TaIrCo$_{4}$ in No. 216, $\mathrm{V_{Co}}$ (q = 0), 24-site supercell, all Δμ = 0 relative to the elemental phases / r2SCAN / E$_{form}$: 1.3 eV
PdO2F2 in P-1, neutral O vacancy (site 1 of 2), 30-atom cell, from the pure elements / SevenNet-l3i5 (machine-learned potential) (remark: doubtful: it includes the strain energy of another functional's geometry) / E$_{form}$: 0.3 eV
Sn$_{3}$Ge$_{7}$Si$_{2}$ in No. 5, $\mathrm{V_{Ge}}$ (q = 0) (site 4 of 6), 36-site supercell, all Δμ = 0 relative to the elemental phases / TM (remark: doubtful: it includes the strain energy of another functional's geometry) / E$_{form}$: 1.0 eV
TaVRh$_{6}$ in No. 123, $\mathrm{H_{i}}$ (q = 0), 32-site supercell, all Δμ = 0 relative to the elemental phases / r²SCAN+SOC (remark: doubtful: it includes the strain energy of another functional's geometry) / E$_{form}$: 0.2 eV
FeCoNiAl in F-43m, neutral Ni-on-Fe antisite, 32-atom cell, from the pure elements / MACE-MPA-0 (machine-learned potential) / E$_{form}$: 0.0 eV
Hf3Co in Cmcm, neutral Hf vacancy (14-fold site), 24-atom cell, Co-rich / r²SCAN+rVV10 / E$_{form}$: 2.9 eV
In2Ga3AsSb4 in Imm2, neutral In vacancy (next to 2 As and 2 Sb), 30-atom cell, from the pure elements / HSE06 (remark: doubtful: it includes the strain energy of another functional's geometry) / E$_{form}$: 3.2 eV
SnSSe in P63mc, neutral Sn-on-Se antisite, 24-atom cell, from the pure elements / r²SCAN+rVV10 (remark: doubtful: it includes the strain energy of another functional's geometry) / E$_{form}$: 1.7 eV